Simulation summary

According to PET-OMat-S (machine-learned potential), antiperovskite tetramanganese nitride (space group Pm-3m) has a lowest optical phonon at the zone centre (negative if imaginary) of 99.12 cm⁻¹.

According to DFT (PBEsol), rhombohedral KZn2BO3Cl2 (space group R32) (+1.6% biaxial strain parallel to (0001), zero out-of-plane strain) has an energy relative to the unstrained cell of 3.243 meV/atom.

According to DFT (r2SCAN), orthorhombic Sc2YGaN4 (space group Pmmm) has a lowest optical phonon at the zone centre (negative if imaginary) of -130.7 cm⁻¹.

According to DFT (PBE), monoclinic Cu2InAlO4 (space group P2/m) (-1.6% biaxial strain parallel to (001)) has a hole mass (harmonic mean over directions) of 1.131 m_e, an energy relative to the unstrained cell of 5.192 meV/atom and a mean in-plane stress, positive in tension of -4.123 GPa.

At the DFT (PBE) level, BaCdSbF (space group P4/nmm) (remark: doubtful: it includes the strain energy of another functional's geometry) shows a formation energy of -1.90 eV per atom.

At the hybrid DFT (HSE06) level, a 2D form of GeBi2Se2Te2 shows a calculated smallest direct gap of 1.315 eV.

At the AM05 level, hexagonal TaAl2 (space group P6_222) (P = 16 GPa) shows a volume of 14.9 Å³ per atom.

At the PET-OMAD-S (machine-learned potential) level, Ge3Si3N8 (space group P-6) (-1% biaxial strain in the (0001) plane) shows a volume of 11.2 Å³ per atom.

According to PET-OMat-S (machine-learned potential), monoclinic NbWRu2O8 (space group P2/m) (-0.8% biaxial strain parallel to (100)) (remark: doubtful: it relaxed to a cell whose proportions differ from the given one's by over 8%) has an energy relative to the unstrained cell of 0.954 meV/atom and a mean in-plane stress, positive in tension of -1.736 GPa.

At the DFT (PBE) level, orthorhombic MgPb2S2Se (space group Immm) (-1.2% biaxial strain parallel to (001)) (remark: doubtful) shows a static dielectric constant of 71.8.

At the DFT (PBEsol) level, cubic Fe3NiSi (space group P2_13) (+1.2% biaxial strain parallel to (001)) shows a density of 7.665 g/cm³, a mean distance to the nearest neighbour of 2.364 Å, a shortest distance from Fe to its first shell of neighbours of 2.419 Å, a longest distance from Fe to its first shell of neighbours of 2.608 Å and a strain normal to the (001) plane of -1.077 %.

According to PET-OMat-S (machine-learned potential), AgCu2In (space group F-43m) has a formation energy of 0.08 eV per atom.